DFT results

At the DFT (PBE) level, MgCd5SSe2Te3 (space group No. 8) shows an enthalpy of formation of -0.60 eV atom⁻¹.
According to DFT (PBEsol), a (10-11) slab of AlB2 (approx. thickness 12 Å, Mn instead of the outermost Al) has an electron work function of 4.82 eV.
At the DFT (LDA) level, the (10-10) surface of WMo2 (space group No. 164) (15.4-Å-thick slab) shows an electron work function of 4.02 eV.
At the RPBE level, a neutral H-site vacancy (V_H) (site 2 of 2) in a sheet of CaH4CdO4 (20-site supercell) shows a M_tot per cell of 1 μB and a maximum atom-resolved spin moment of 0.835 μB.
At the DFT (r2SCAN) level, an isolated sheet of 3R-MoSe2 (3-layer) (remark: doubtful) shows an ionisation energy of 5.19 eV.
At the WC level, Sr2Br2ClI (space group P3m1) (remark: doubtful: it includes the strain energy of another functional's geometry) shows a mixing enthalpy with respect to P-6m2 Sr2Br3I and P-6m2 Sr2Cl3I of 9.328 meV atom⁻¹.
At the PBEsol+D3 level, the (11-20) surface of ordered Mg0.5Zn0.5O (space group No. 156) (9.9-Å-thick slab) (remark: doubtful: it includes the strain energy of another functional's geometry) shows a surface energy per unit area of 1.62 J/m².
At the DFT (PBEsol) level, the (010) surface of PbSiGe2 (space group Pmn21) (8.5 Å film) shows a DOS within ~0.2 eV of E_F of 0.287 states/eV per atom.